r2SCAN+rVV10 predicts that an antipolar o-ZrO2 (100) film (Pbca, freestanding, 6 cation layers thick) (indices based on a 10.1 × 5.3 × 5.1 Å unit cell, 2×1 in-plane supercell, no adsorbates) (remark: not checked against measurements) has a ⟨q_Bader⟩ of cations in cation layer 1 (surface layer = 1, average of both faces) of 2.60 e, a ⟨q_Bader⟩ of cations in cation layer 2 (surface layer = 1, average of both faces) of 2.67 e and a ⟨q_Bader⟩ of cations in cation layer 3 (surface layer = 1, average of both faces) of 2.68 e.
r2SCAN+rVV10 gives a free-standing HfO2 slab (parent phase: monoclinic P21/c, orientation: (100), cation layers: 7) (nothing adsorbed on either face) (remark: not checked against measurements) a mean Bader charge of the cations in cation layer 1 from the higher-vacuum-level face of 2.57 e, a mean Bader charge of the cations in cation layer 2 from the higher-vacuum-level face of 2.64 e, a mean Bader charge of the cations in cation layer 3 from the higher-vacuum-level face of 2.65 e, a mean Bader charge of the cations in cation layer 4 from the higher-vacuum-level face of 2.65 e, a mean Bader charge of the cations in cation layer 5 from the higher-vacuum-level face of 2.65 e and a mean Bader charge of the cations in cation layer 6 from the higher-vacuum-level face of 2.63 e.